GaPd2Y [R-3m, no. 166] was studied in DFT-r2SCAN, where its Drude plasma frequency equals 6.29 eV, its √⟨v_F²⟩ equals 7.64 ×10⁵ m/s, its resistivity–mean free path product (ρλ) equals 10.0 ×10⁻¹⁶ Ω m², its plasma frequency along the direction where it is lowest equals 4.54 eV, its plasma frequency along the direction where it is highest equals 7.01 eV and its resistivity–mean free path product along the best axis equals 8.32 ×10⁻¹⁶ Ω m².

CoTa2B2 [Immm, no. 71] was studied in DFT-r2SCAN, where its Drude plasma frequency equals 3.06 eV, its √⟨v_F²⟩ equals 3.23 ×10⁵ m/s, its resistivity–mean free path product (ρλ) equals 18.0 ×10⁻¹⁶ Ω m², its plasma frequency along the direction where it is lowest equals 2.27 eV, its plasma frequency along the direction where it is highest equals 3.87 eV and its resistivity–mean free path product along the best axis equals 12.0 ×10⁻¹⁶ Ω m².

Within DFT-r2SCAN, SnZn2Rh4Ni [P4/mmm, no. 123] is found to have a Drude plasma frequency of 3.99 eV, a √⟨v_F²⟩ of 6.44 ×10⁵ m/s, a resistivity–mean free path product (ρλ) of 22.7 ×10⁻¹⁶ Ω m², a plasma frequency along the direction where it is lowest of 3.84 eV, a plasma frequency along the direction where it is highest of 4.06 eV and a resistivity–mean free path product along the best axis of 20.9 ×10⁻¹⁶ Ω m².

Within DFT-r2SCAN, Ga3NiLa2 [Cm, no. 8] is found to have a Drude plasma frequency of 2.93 eV, a √⟨v_F²⟩ of 3.22 ×10⁵ m/s, a resistivity–mean free path product (ρλ) of 19.7 ×10⁻¹⁶ Ω m², a plasma frequency along the direction where it is lowest of 2.77 eV, a plasma frequency along the direction where it is highest of 3.16 eV and a resistivity–mean free path product along the best axis of 17.0 ×10⁻¹⁶ Ω m².

Within DFT-r2SCAN, VB [I4_1/amd, no. 141] is found to have a Drude plasma frequency of 3.86 eV, a √⟨v_F²⟩ of 3.91 ×10⁵ m/s, a resistivity–mean free path product (ρλ) of 13.7 ×10⁻¹⁶ Ω m², a plasma frequency along the direction where it is lowest of 3.75 eV, a plasma frequency along the direction where it is highest of 4.06 eV and a resistivity–mean free path product along the best axis of 12.9 ×10⁻¹⁶ Ω m².

Ru5V6Nb [Cmmm, no. 65] was studied in DFT-r2SCAN, where its Drude plasma frequency equals 4.30 eV, its √⟨v_F²⟩ equals 3.15 ×10⁵ m/s, its resistivity–mean free path product (ρλ) equals 9.42 ×10⁻¹⁶ Ω m², its plasma frequency along the direction where it is lowest equals 4.12 eV, its plasma frequency along the direction where it is highest equals 4.41 eV and its resistivity–mean free path product along the best axis equals 8.98 ×10⁻¹⁶ Ω m².

In2Ag4Ba3 [C2/m, no. 12] was studied in DFT-r2SCAN, where its Drude plasma frequency equals 2.82 eV, its √⟨v_F²⟩ equals 3.74 ×10⁵ m/s, its resistivity–mean free path product (ρλ) equals 25.6 ×10⁻¹⁶ Ω m², its plasma frequency along the direction where it is lowest equals 2.14 eV, its plasma frequency along the direction where it is highest equals 3.28 eV and its resistivity–mean free path product along the best axis equals 20.5 ×10⁻¹⁶ Ω m².

Within r2SCAN+rVV10, Mg5EuSb4 [P-3m1, no. 164] is found to have a Drude plasma frequency of 0.48 eV, a √⟨v_F²⟩ of 1.99 ×10⁵ m/s, a resistivity–mean free path product (ρλ) of 548 ×10⁻¹⁶ Ω m², a plasma frequency along the direction where it is lowest of 0.30 eV, a plasma frequency along the direction where it is highest of 0.55 eV and a resistivity–mean free path product along the best axis of 416 ×10⁻¹⁶ Ω m².

BiBaAs [C2/m, no. 12] was studied in r2SCAN+rVV10, where its Drude plasma frequency equals 1.63 eV, its √⟨v_F²⟩ equals 4.14 ×10⁵ m/s, its resistivity–mean free path product (ρλ) equals 78.8 ×10⁻¹⁶ Ω m², its plasma frequency along the direction where it is lowest equals 1.31 eV, its plasma frequency along the direction where it is highest equals 2.05 eV and its resistivity–mean free path product along the best axis equals 52.4 ×10⁻¹⁶ Ω m².

Within DFT-r2SCAN, AuPtScY [P4mm, no. 99] is found to have a Drude plasma frequency of 5.93 eV, a √⟨v_F²⟩ of 6.23 ×10⁵ m/s, a resistivity–mean free path product (ρλ) of 9.23 ×10⁻¹⁶ Ω m², a plasma frequency along the direction where it is lowest of 5.52 eV, a plasma frequency along the direction where it is highest of 6.12 eV and a resistivity–mean free path product along the best axis of 8.83 ×10⁻¹⁶ Ω m².

YWFe11 [Imm2] was studied in DFT-r2SCAN, where its Drude plasma frequency equals 2.44 eV, its √⟨v_F²⟩ equals 2.24 ×10⁵ m/s, its resistivity–mean free path product (ρλ) equals 20.3 ×10⁻¹⁶ Ω m², its plasma frequency along the direction where it is lowest equals 2.20 eV, its plasma frequency along the direction where it is highest equals 2.56 eV and its resistivity–mean free path product along the best axis equals 18.9 ×10⁻¹⁶ Ω m².

Ti4Pt2Zn5 [P2/m] was studied in DFT-r2SCAN, where its Drude plasma frequency equals 2.76 eV, its √⟨v_F²⟩ equals 3.00 ×10⁵ m/s, its resistivity–mean free path product (ρλ) equals 20.6 ×10⁻¹⁶ Ω m², its plasma frequency along the direction where it is lowest equals 2.12 eV, its plasma frequency along the direction where it is highest equals 3.33 eV and its resistivity–mean free path product along the best axis equals 14.5 ×10⁻¹⁶ Ω m².